DFT results

crystal & system & functional & remark & energy of the transition state relative to the neutral passivated site alone and a hole at the valence-band edge of Si0.75Ge0.25 [eV] \\
\hline
Ge dangling bond back-bonded to three Si atoms near the SiO2/relaxed Si0.75Ge0.25(001) interface & 0.5 Å into the Si0.75Ge0.25 from interface 2, total charge +1, reaction: Ge-H → bare Ge + H in a nearby bond & r²SCAN & one path at one site in one model; the same calculation in HSE06 missed its lab check & 2.46 \\